Calculations on a neutral Al vacancy in LaZnAl (space group C2/m) (24-atom cell, from the pure elements) with r2SCAN yield a formation energy of 1.87 eV. With PBEsol, we obtain for Zr2S3 (space group R-3) a theoretical band gap of 0.00 eV. Calculations on Ti2MoAl(1 1 0) (space group P4/mmm) (film 11.4 angstroms in thickness) with HSE06 (remark: doubtful: it includes the strain energy of another functional's geometry) yield a surface energy of 2.38 J/m². With HSE06, we obtain for Lu2ZrO5(0 0 1) (space group Cmcm) (film 16.1 angstroms in thickness) a theoretical band gap of 4.46 eV.